DFT results

Ca3 N3 Ni2 (space group I4/mmm) by r²SCAN → formation enthalpy -0.79 eV per atom
Al2 Pd1 Ru1 (space group Fm-3m) by r²SCAN → formation enthalpy -0.85 eV per atom
Cl2 In1 Na1 (space group R-3m) by r²SCAN+rVV10 → formation enthalpy -1.52 eV per atom
Al3 Ge4 Mg4 (space group C2/m) by r²SCAN → formation enthalpy -0.08 eV per atom
Cd1 O6 Ta1 V1 (space group Cm) by r²SCAN+rVV10 → formation enthalpy -2.53 eV per atom
Ac1 Ra1 Tl2 (space group Fm-3m) by r²SCAN → formation enthalpy -0.38 eV per atom
Bi1 Y1 Zr1 (space group I4/mmm) by GGA-PBE → formation enthalpy -0.58 eV per atom
Ge1 N2 Sr1 (space group R-3m) by r²SCAN+rVV10 → formation enthalpy -0.31 eV per atom
Li6MgF8 (space group Fm-3m) by r²SCAN → formation enthalpy -3.26 eV per atom
LiSi8 (space group Amm2) by r²SCAN → formation enthalpy 0.07 eV per atom
Li2CaGa2 (space group I4/mmm) by GGA-PBE → formation enthalpy -0.29 eV per atom
Au3 Ta1 Te4 (space group P-43m) by GGA-PBEsol → formation enthalpy -0.17 eV per atom
Na2CdTiS4 (space group I-4) by r²SCAN+rVV10 → formation enthalpy -1.25 eV per atom
As1 O1 Y1 Zn1 (space group P4/nmm) by r²SCAN+rVV10 → formation enthalpy -2.06 eV per atom
Th4RhPd (space group I422) by r²SCAN → formation enthalpy -0.55 eV per atom
Sb1 Te1 Th1 (space group P4/nmm) by r²SCAN+rVV10 → formation enthalpy -1.23 eV per atom
Ba1 Li1 Sn2 (space group Cmcm) by r²SCAN → formation enthalpy -0.63 eV per atom
Au1 Mg2 Zn3 (space group P63/mmc) by r²SCAN → formation enthalpy -0.32 eV per atom
beta-MoSi2 by r²SCAN → formation enthalpy -0.44 eV per atom; vs measured: MoSi2 (tetragonal, I4/mmm): formation enthalpy -131.8 kJ/mol (298 K)
Mg1 Ni1 Zn2 (space group Fm-3m) by GGA-PBEsol → formation enthalpy -0.14 eV per atom
N4 Rb1 Re1 Si1 (space group P63) by r²SCAN → formation enthalpy -0.62 eV per atom
Ni1 Pt2 Ta1 (space group I4/mmm) by GGA-PBE → formation enthalpy -0.66 eV per atom
Li3 Nb1 O4 (space group P2/c), non-spin-polarized by r²SCAN+U → formation enthalpy -2.70 eV per atom
Hf1 O25 Ta10 (space group P-4m2) by r²SCAN → formation enthalpy -3.01 eV per atom
NaCaP (space group P4/nmm) by GGA-PBEsol → formation enthalpy -0.80 eV per atom
vacancy-ordered double perovskite Rb2TiCl6 (space group Fm-3m) by r²SCAN+rVV10 → formation enthalpy -2.19 eV per atom; vs measured: formation enthalpy -1767 kJ/mol
Br1 Cl1 Th1 (space group P3m1) by r²SCAN+rVV10 → formation enthalpy -1.89 eV per atom
BaPb2Bi2Sb2 (space group R-3m) by r²SCAN → formation enthalpy -0.44 eV per atom
Cd3 In2 Te6 (space group Cm) by r²SCAN+rVV10 → formation enthalpy -0.47 eV per atom
Fe1 H2 Nb2 (space group I4/mmm) by r²SCAN → formation enthalpy -0.14 eV per atom
Al1 Re3 Sc2 (space group P63/mmc) by r²SCAN → formation enthalpy -0.44 eV per atom
RePS (space group Pmn21) by vdW-DF3-opt2 → formation enthalpy -0.45 eV per atom